Computed values

[TASK] interstitial C near the interface between nitrided SiO2 and the polar faces of 4H-SiC, 0.6 Å into the amorphous SiO2 from interface 2, the C face, (000-1), of 4H-SiC against nitrided SiO2, bonded to 1 N + 1 O + 1 Si at charge +2, bonded to 1 N + 1 O + 2 Si at charge -2 (remark: one site in one model; one charge is only metastable; includes a wider rearrangement of the stack; its depth differs with its charge; the same calculation in HSE06 missed its lab check): thermodynamic transition level ε(+1/0) relative to the 4H-SiC valence band maximum = -1.12 eV